Crystal	Space group	Theory	Result
BaNiCuP2	I-4m2	r2SCAN	mean atomic volume 18.8 A^3/atom
Mg2CuZn3	P6_3/mmc	r2SCAN	unscreened Drude plasma energy 6.53 eV; lowest principal unscreened plasma frequency 5.99 eV; lowest plasmon energy 12.34 eV; −ε_1/ε_2 at 633 nm 0.84; solar-weighted absorptance of an optically thick sample 23 %; T_vis of a 10 nm film 16 %
Cs3Ru2Cl9	P6_3/mmc	r2SCAN+rVV10	electron effective mass for density of states calculations 15 m0; effective conduction band density of states (300 K) 1.4e+21 cm⁻³; E_CB2 − E_CB1 0.00 eV; valence-band hole effective mass 12 m0; m*_DOS,h 12 m0; 300 K effective density of valence-band states N_V 9.9e+20 cm⁻³
Fr3PaSe8	I-42m	r2SCAN+rVV10	Se–Se nearest-neighbor distance 2.37 Å; shortest Pa–Se bond length 2.82 Å; shortest Fr–Se bond length 3.46 Å
TlAg3HfTe4	P-43m	r2SCAN+rVV10 shifted to the HSE06 gap	refractive index n (λ → ∞) 2.68; high-frequency dielectric constant ε_∞ 7.19; RI at 589 nm 3.01; lowest photon energy with direct absorption coefficient α_dir ≥ 1 μm⁻¹ 2.78 eV; calculated blueshift of the absorption onset from the bandgap 0.43 eV; lowest photon energy with direct absorption coefficient α_dir ≥ 10 μm⁻¹ 3.04 eV
Cu3Rh3S8	R-3m	r2SCAN	L* 70; redness (a*) 1; yellowness (b*) -8; chroma (C*_ab) 8
Ca3Pt2	R-3	r2SCAN	average QTAIM atomic volume of Ca 15.4 Å³; average QTAIM atomic volume of Pt 39.3 Å³
AgGa6Al5	C2/m	r2SCAN	bulk resistivity times mean free path along the axis where the product is largest 12.9 ×10⁻¹⁶ Ω m²
Fe3Co2	R-3m	r2SCAN	single-crystal elastic constant C11 360 GPa; single-crystal elastic constant C12 124 GPa; single-crystal elastic constant C13 98.8 GPa; single-crystal elastic constant C33 377 GPa; single-crystal elastic constant C44 91.1 GPa; single-crystal elastic constant C14 -29.8 GPa
CaAg2RuF8	P2/m	r2SCAN	effective mass of holes in the c direction 36 m0
LaPt3Sn	I4mm	r2SCAN	L* 78; redness (a*) -1; yellowness (b*) 5; chroma (C*_ab) 5
SrCa3Mn4O12	Pm	r2SCAN+U	modulus of rigidity (G) 111 GPa; modulus of elasticity 279 GPa; Poisson's ratio ν 0.26; theoretical density 4.90 g cm⁻³; B 191 GPa; elastic anisotropy index Aᵁ 0.03